Q: What does r2SCAN+rVV10 with HSE06 band edges give for Cm InGa3N4(010) [wurtzite (11-20)] on Fd-3m Si(110), fit 2?
A: The VBO (InGa3N4 − Si) is -1.62 eV and the CBO (InGa3N4 − Si) is -0.544 eV.

Q: What does r2SCAN+rVV10 with HSE06 band edges give for tetragonal SrCu2O2(100) grown on rhombohedral MgB9N(0001)?
A: The VBO (SrCu2O2 − MgB9N) is 0.219 eV and the CBO (SrCu2O2 − MgB9N) is 0.958 eV.